DFT results

Mn2SeS (space group P4/nmm, #129) | r2SCAN, averaged at 300 K | direction-averaged hole mass: 0.37 m0
BiNaS2 (space group Fd-3m, #227) | r2SCAN+rVV10, averaged at 300 K | direction-averaged hole mass: 1.84 m0